G₀W₀@r²SCAN (with r²SCAN's spin-orbit coupling added) gives Mg2GeO4 (Fd-3m) a calculated least direct gap by G0W0 with spin-orbit coupling of 6.55 eV and a calculated excess of the least direct gap over the band gap by G0W0 with spin-orbit coupling of 0.00 eV.

G₀W₀@r²SCAN (with r²SCAN's spin-orbit coupling added) gives MgZnS2 (Pna21) a calculated least direct gap by G0W0 with spin-orbit coupling of 4.62 eV and a calculated excess of the least direct gap over the band gap by G0W0 with spin-orbit coupling of 0.00 eV.

G₀W₀@r²SCAN (with r²SCAN's spin-orbit coupling added) gives ZnInAsSe (R3m, #160) a calculated least direct gap by G0W0 with spin-orbit coupling of 1.04 eV and a calculated excess of the least direct gap over the band gap by G0W0 with spin-orbit coupling of 0.00 eV.

G₀W₀@r²SCAN (with r²SCAN's spin-orbit coupling added) predicts that double perovskite LiBa2ReO6 (Fm-3m, #225) has a calculated least direct gap by G0W0 with spin-orbit coupling of 3.70 eV and a calculated excess of the least direct gap over the band gap by G0W0 with spin-orbit coupling of 0.06 eV.

G₀W₀@r²SCAN (with r²SCAN's spin-orbit coupling added) gives Sr2HfO4 (P42/ncm, #138) a calculated least direct gap by G0W0 with spin-orbit coupling of 6.22 eV and a calculated excess of the least direct gap over the band gap by G0W0 with spin-orbit coupling of 0.03 eV.

G₀W₀@r²SCAN predicts that B4 MgS has a calculated least direct gap by G0W0 with spin-orbit coupling of 5.56 eV and a calculated excess of the least direct gap over the band gap by G0W0 with spin-orbit coupling of 0.00 eV.

G₀W₀@r²SCAN (with r²SCAN's spin-orbit coupling added) predicts that ordered MgTe0.75S0.25 (Pmm2, #25) has a calculated least direct gap by G0W0 with spin-orbit coupling of 3.44 eV and a calculated excess of the least direct gap over the band gap by G0W0 with spin-orbit coupling of 0.00 eV.

G₀W₀@r²SCAN (with r²SCAN's spin-orbit coupling added) gives NaNbO(P2O7) (P21/c, #14) a calculated least direct gap by G0W0 with spin-orbit coupling of 6.53 eV and a calculated excess of the least direct gap over the band gap by G0W0 with spin-orbit coupling of 0.00 eV.

G₀W₀@r²SCAN (with r²SCAN's spin-orbit coupling added) predicts that wurtzite LiBr has a calculated least direct gap by G0W0 with spin-orbit coupling of 7.88 eV and a calculated excess of the least direct gap over the band gap by G0W0 with spin-orbit coupling of 0.00 eV.

G₀W₀@r²SCAN (with r²SCAN's spin-orbit coupling added) gives orthorhombic Sr2Si (Pnma) a calculated least direct gap by G0W0 with spin-orbit coupling of 0.94 eV and a calculated excess of the least direct gap over the band gap by G0W0 with spin-orbit coupling of 0.00 eV.

G₀W₀@r²SCAN (with r²SCAN's spin-orbit coupling added) predicts that BeSnAsP (I212121) has a calculated least direct gap by G0W0 with spin-orbit coupling of 1.67 eV and a calculated excess of the least direct gap over the band gap by G0W0 with spin-orbit coupling of 0.15 eV.

G₀W₀@r²SCAN (with r²SCAN's spin-orbit coupling added) predicts that PbSi3O8 (P3221) has a calculated least direct gap by G0W0 with spin-orbit coupling of 5.04 eV and a calculated excess of the least direct gap over the band gap by G0W0 with spin-orbit coupling of 0.00 eV.